First-principles data

The (B_{Ga}–Zn_{Ga}) defect complex in zinc-blende GaAs (defect charge of -1) was studied in r²SCAN (remark: such values missed their lab check; one k-point can split like atoms by about 0.3 eV), where its initial-state As 3d binding-energy shift from the perfect crystal (one atom 1.2 Å from the defect's centre) equals -0.32 eV, its initial-state As 3d binding-energy shift from the perfect crystal (mean over 2 atoms 2.9 Å from the defect's centre) equals 0.01 eV, its initial-state As 3d binding-energy shift from the perfect crystal (mean over 2 atoms 3.2 Å from the defect's centre) equals -0.56 eV, its initial-state As 3d binding-energy shift from the perfect crystal (one atom 3.9 Å from the defect's centre) equals 0.04 eV and its initial-state As 3d binding-energy shift from the perfect crystal (one atom 4.2 Å from the defect's centre) equals -0.52 eV. Within r²SCAN, the (Be_{Al}–H_{i}) defect complex in cubic AlAs (defect charge of 0) (remark: such values missed their lab check; one k-point can split like atoms by about 0.3 eV) is found to have an initial-state As 3d binding-energy shift from the perfect crystal (one atom 2.4 Å from the defect's centre) of 0.64 eV and an initial-state As 3d binding-energy shift from the perfect crystal (mean over 3 atoms 2.5 Å from the defect's centre) of -0.15 eV.